Computed values

GGA-PBEsol predicts that monoclinic Cr₂TiS₄ in No. 12 (+2% [001] uniaxial strain, lateral dimensions fixed) has a density of states within about 0.2 eV of the Fermi energy of 0.512 states/eV per atom, a spin polarization near the Fermi level of 29.90 %, a maximum spin magnetic moment on a single atom of 2.473 μB, an energy difference ΔE with respect to the unstrained lattice of 2.833 meV per atom and a uniaxial stress (tension positive) of 2.781 GPa.
GGA-PBEsol gives trigonal In₃AlN₃As in No. 156 a mass density of 5.976 g/cm3, a ⟨d_NN⟩ of 2.122 Å, a unit cell dimension a of 3.635 Å, a unit-cell edge length c of 23.73 Å and a mean first-shell distance at the In site of 2.191 Å.
PET-OMAD-S (machine-learned potential) gives Zr3N2O3 in Cmcm (-1% uniaxial strain along [001]) an average volume per atom of 14.0 Å³ per atom.
PET-OMat-S (machine-learned potential) gives HfVMn in Imma (+1% uniaxial strain along [001]) an energy difference ΔE with respect to the unstrained lattice of 0.498 meV per atom and a uniaxial stress (tension positive) of 1.075 GPa.